DFT results

LiAlPO<sub>5</sub>H (space group P-1, no. 2) | DFT-r2SCAN | incompressibility 116 GPa
SrP (space group P-62m, no. 189) | DFT-r2SCAN | incompressibility 48 GPa
NiP<sub>4</sub>O<sub>11</sub> (space group P2<sub>1</sub>/c, no. 14) | r2SCAN+U+rVV10 | incompressibility 38 GPa
ThCr2Si2-type Cu<sub>2</sub>BaS<sub>2</sub> | DFT-r2SCAN | incompressibility 73 GPa
Al<sub>5</sub>C<sub>3</sub>N (space group P6<sub>3</sub>/mmc, no. 194) | DFT-r2SCAN | incompressibility 180 GPa
Ba4Nb3O10 (space group I4/mmm) | DFT-r2SCAN | incompressibility 149 GPa
Al<sub>3</sub>Fe<sub>4</sub>Ge (space group Pmmm, no. 47) | DFT-r2SCAN | incompressibility 133 GPa
Rb2Mg2S3 (space group C2/m) | DFT-r2SCAN | incompressibility 29 GPa
Co<sub>4</sub>FeMn<sub>3</sub> (space group P4/mmm, no. 123) | DFT-r2SCAN | incompressibility 205 GPa
Fe<sub>3</sub>TcSi<sub>8</sub> (space group P4/mmm, no. 123) | DFT-r2SCAN | incompressibility 172 GPa
Pt11In5 (space group P2/m) | DFT-r2SCAN | incompressibility 201 GPa
Mn<sub>3</sub>W<sub>3</sub>B<sub>4</sub> (space group Amm2, no. 38) | DFT-r2SCAN | incompressibility 274 GPa
Sr4N2IBr (space group R-3m) | DFT-r2SCAN | incompressibility 48 GPa
NiFeSi (space group Pnma, no. 62) | DFT-r2SCAN | incompressibility 173 GPa
ZnMg<sub>5</sub>O<sub>6</sub> (space group C2/m, no. 12) | DFT-r2SCAN | incompressibility 171 GPa
HfPtGa (space group P-62c) | DFT-r2SCAN | incompressibility 179 GPa
Y<sub>4</sub>Sr<sub>3</sub>O<sub>9</sub> (space group R3, no. 146) | r2SCAN+rVV10 | incompressibility 121 GPa
wurtzite GaN (space group P6<sub>3</sub>mc, no. 186) | r2SCAN+rVV10 | incompressibility 201 GPa; vs observed: bulk modulus = 207 GPa (wurtzite, single crystal, X-ray diffraction)
TcBaO<sub>3</sub> (space group Pm-3m, no. 221) | DFT-r2SCAN | incompressibility 183 GPa
In<sub>2</sub>Se<sub>2</sub>S (space group I4<sub>1</sub>md, no. 109) | DFT-r2SCAN | incompressibility 19 GPa
ordered AlAs<sub>0.75</sub>P<sub>0.25</sub> (space group P-43m, no. 215) | DFT-r2SCAN | incompressibility 79 GPa
Bi12ZrO20 (space group I23) | DFT-r2SCAN | incompressibility 59 GPa
NiAs-type CrSe (space group P63/mmc) | DFT-r2SCAN | incompressibility 85 GPa
SnNbZr (space group I4/mmm, no. 139) | DFT-r2SCAN | incompressibility 131 GPa
CuGd<sub>2</sub>O<sub>4</sub> (space group I4/mmm, no. 139) | DFT-r2SCAN | incompressibility 157 GPa
HgBeTe₂ (space group I-42d) | DFT-r2SCAN | incompressibility 49 GPa
IrSb<sub>2</sub> (space group P2<sub>1</sub>/c, no. 14) | DFT-r2SCAN | incompressibility 129 GPa
MoO<sub>3</sub> (space group P4/nmm, no. 129) | r2SCAN+U | incompressibility 108 GPa
Pd<sub>3</sub>Mg<sub>4</sub> (space group R-3, no. 148) | DFT-r2SCAN | incompressibility 91 GPa
MnHfP (space group Pnma, no. 62) | DFT-r2SCAN | incompressibility 177 GPa
AlFe<sub>8</sub>Nb<sub>3</sub> (space group P3m1, no. 156) | DFT-r2SCAN | incompressibility 165 GPa
Cu<sub>2</sub>LaKAs<sub>2</sub> (space group P-3m1, no. 164) | DFT-r2SCAN | incompressibility 51 GPa